MACE-MPA-0 (machine-learned potential) run on In5AlSbAs5 (P1) finished: VRH shear modulus G = 17.19 GPa, VRH Young's modulus = 45.36 GPa, ω_max(Γ) of the simulation cell = 270.0 cm⁻¹, enthalpy of mixing ΔH_mix from the Cm end members In6SbAs5 and Al6SbAs5 = 10.25 meV/atom, Poisson's ratio (Voigt–Reuss–Hill average) = 0.319, empirically estimated Vickers hardness = 2.595 GPa
LDA (VWN) run on TaKO2 (P63/mmc) finished: computed bandgap = 1.0 eV
AM05 run on MgCa3O (Pm-3m) finished: K0 = 45 GPa
r²SCAN run on PtPdSi (F-43m) finished: K0 = 203 GPa
GGA-PBEsol run on SnIn3Au2 (R3m) finished: elastic stiffness c33 = 101.8 GPa, elastic stiffness c44 = 20.72 GPa, isotropically averaged Drude plasma energy = 6.549 eV, intraband plasma energy for polarisation parallel to the basal plane = 6.514 eV, free-carrier plasma energy in the c direction = 6.619 eV, (ρλ)_avg over directions = 12.35 10⁻¹⁶ Ω m²
PET-MAD-S 1.6 (machine-learned potential) run on Sr4AsSbBr2 (P2/m) finished: heat of formation = -1.8 eV per atom
Stillinger-Weber (force field) run on ordered HgS0.4Se0.6 (R3m) finished: elastic stiffness c44 = 18.67 GPa, Poisson's ratio (Voigt–Reuss–Hill average) = 0.340, polycrystalline longitudinal elastic wave velocity vl = 3.257 km s⁻¹, vt (polycrystal) = 1.604 km s⁻¹, Debye temperature (elastic) = 179.0 K
GW (G0W0@r2SCAN) run on Mg2BaO3 (Immm) finished: computed minimum direct band gap = 5.431 eV
DFT-LDA run on VMgAgSO3 (P1) finished: computed minimum direct band gap = 1.713 eV
r2SCAN+SOC run on ordered W0.5Mo0.5 (P42/mmc) finished: mean atomic volume = 16 A^3/atom
vdW-DF-C09 run on TaCu2 (I4/mmm) finished: mean atomic volume = 14 A^3/atom
SevenNet-0 (machine-learned potential) run on NiCdC2O6 (R-3), -2% (0001) biaxial strain finished: softest optical mode frequency at q = 0 (negative if unstable) = 114.7 cm⁻¹